Computed values

Q: What does r2SCAN+rVV10 give for Hf0.5Zr0.5O2 (Pca2₁) (+2% biaxial strain relative to the polar phase's (011) plane, lowest-energy orientation for this phase, one Hf16Zr16O64 SQS cell)?
A: The Hf effective coordination number is 6.6, the mean bond length at Hf sites is 2.142 angstrom, the Zr effective coordination number is 6.6, the mean bond length at Zr sites is 2.154 angstrom, the O effective coordination number is 3.4 and the mean bond length at O sites is 2.148 angstrom.

Task: estimate the PBEsol on HSE06 geometries result for Al on Zr's site next to W on Hf's site in HfZrO4 (Pc) (polar orthorhombic phase, Hf and Zr in alternate (001) planes, charge +2, spin 1/2, about C1 symmetry, nucleus: W with 7 O at 1.83 to 2.20 Å, part of the defect, 3.27 Å from the atom with the most spin) (remark: transition-metal guests' couplings missed their lab check; the PAW potential made test molecules' isotropic parts too large; the isotropic part lacks core polarization).
Answer: ¹⁸³W Fermi contact coupling a_iso -2.10 MHz

Task: estimate the B2GP-PLYP-D3(BJ)//ωB97X-D3(BJ) result for gaseous Sc(NH2)(OiPr)2 (name: amidodiisopropoxoscandium) (remark: not checked against measurements).
Answer: VIE 8.76 eV, adiabatic ionization energy 8.09 eV, adiabatic electron affinity E_ea 0.21 eV and vertical detachment energy (VDE) of the anion 0.42 eV

Q: What does r2SCAN on r2SCAN+rVV10 geometries give for the reaction Si-C + H2 → Si-H + H-C of one molecule with one Si-C bond in hydrogenated amorphous silicon carbon nitride (SiCN:H) with 21 at.% H (model composition Si46N32C26H28) (typical-bond average, N = 3) (remark: the same calculation in r2SCAN+rVV10 missed its lab check on reaction energies; the glass is a bond-switching model; this glass's gap and easiest reactions may be those of defects)?
A: The E(product) − E(empty glass) − E(free molecule) is 1.70 eV.

Q: What does r2SCAN give for an O atom (bonded to 1 Ga and 2 Zn; 3.22 Å from the defect) at interstitial H (charge +1; as a hydroxyl; nearest metals Ga at 2.5 Å, Zn at 2.6 Å, In at 3.0 Å, Zn at 3.0 Å and Zn at 3.1 Å) in amorphous In-Ga-Zn oxide (In:Ga:Zn = 1:3:6) (remark: such values missed their lab check; a learned potential made the glass)?
A: The nuclear quadrupole coupling constant C_Q of ¹⁷O is -3.07 MHz and the quadrupolar asymmetry parameter η_Q is 0.85.

Q: What does HSE06-D3(BJ)//r2SCAN+rVV10 give for the ligand transfer Cl* + Hacac → acac* + HCl, which hands acac to a top Pd atom (originally bonded to 4 Cl) on α-PdCl2(110) (1.55 nm² cell) (remark: r2SCAN+rVV10 missed its lab check on barriers; a lower path may exist; the product has a lower form; the saddle may be that of another motion)?
A: The effective activation energy E_a,eff (largest uphill climb from any state to a later one, desorption included) is 2.89 eV.

Task: estimate the PBEsol on HSE06 geometries result for an interstitial lithium atom complexed with a tin atom occupying a hafnium lattice site in monoclinic hafnium dioxide (charge 0, spin 1/2, about C1 symmetry, nucleus: Li with 5 O at 1.84 to 2.22 Å, 1 Sn at 2.40 Å and 2 Hf at 2.66 to 2.82 Å, part of the defect, 2.4 Å from the atom with the most spin) (remark: this charge is never the stable one).
Answer: isotropic HFCC of ⁷Li 5.71 MHz, anisotropic ⁷Li hyperfine constant b (A∥ = a + 2b) 1.58 MHz, ⁷Li quadrupolar coupling constant C_Q 0.17 MHz and integrated spin magnetization in the atom's Voronoi volume 0.021 electrons

Q: What does DD-r2SCAN give for a barium atom occupying a zirconium lattice site in m-zirconium oxide (net spin moment: 1 μB for charge -1, 0 μB for charge -2) (remark: one charge is never the lowest (negative U); such values missed their lab check)?
A: The ΔE_rel at q = -1, initial geometry q = -2 is 1.30 eV, the Huang–Rhys factor S for relaxation in charge state -1 from the geometry of charge state -2 is 43, the accepting-mode phonon energy ħΩ for charge state -1, along the -1/-2 configuration coordinate is 26 meV, the ΔE_rel at q = -2, initial geometry q = -1 is 1.67 eV, the Huang–Rhys factor S for relaxation in charge state -2 from the geometry of charge state -1 is 56 and the accepting-mode phonon energy ħΩ for charge state -2, along the -1/-2 configuration coordinate is 26 meV.